Crystal  Symmetry  Case  Functional  Remark  Result
Zr2WTi2C5  R3m  R3m configuration, 25% heteroatomic pairs  DFT (r2SCAN)  -  density of states within about 0.4 eV of the Fermi level 0.230 states/eV per atom; energy relative to the R-3m order with 0% unlike pairs 5.466 meV/atom
CaCoSb2  P4/nmm  -  DFT (LDA)  -  density of states within about 0.2 eV of the Fermi level 0.588 states/eV per atom; spin polarisation near the Fermi level 5.99 %; largest spin moment on one atom 0.536 μB; orbital moment of the most magnetic element 0.040 μB
Tl2NaLaF6  I4/m  -  DFT (PBEsol)  -  electron effective mass 0.51 electron masses
NaAlSe2  I-42d  at the lattice parameters of AgAlSe2  DFT (PBEsol)  without LO-TO splitting  highest zone-center phonon 394 cm⁻¹